DFT results

We ran PBEsol on substitutional Re (W site) at the 1/2⟨111⟩ dislocation of edge character in wolfram (W) (Im-3m) (1/2⟨111⟩(110) slip system, dislocation line along ⟨112⟩, one defect every 7.7 Å along the dislocation) and found that its distance from Re to its nearest atom (at the core) is 2.48 Å, its Löwdin charge of Re (at the core) is 0.18 e, its distance of its best site from the core's centre is 0.7 Å and its excess Voronoi volume of its best site in the clean core is -2.8 %.